compound & symmetry & case & functional & frequency below which heat is carried (50%) [cm-1] & frequency below which heat is carried (90%) [cm-1] \\
\hline
Ti2Ag & I4/mmm & at 300 K & r²SCAN & 79 & 211 \\
In3Al5O12 & Ia-3d & at 600 K & r²SCAN & 59 & 402 \\